We ran r2SCAN+SOC on Ba4Ag2N [P2_1/m, No. 11] and found that its density of states N(E) averaged over approximately EF ± 0.4 eV is 0.663 states/eV per atom.
When Pt2NiCu3 [I4_1/amd, No. 141] is calculated with MACE-MPA-0 (machine-learned potential), the elastic stiffness constant C44 is 86.08 GPa, the Poisson's ratio (Hill) is 0.347, the polycrystalline longitudinal sound velocity is 4.259 km/s, the polycrystalline transverse sound velocity is 2.062 km/s and the ΘD (elastic) is 292.3 K.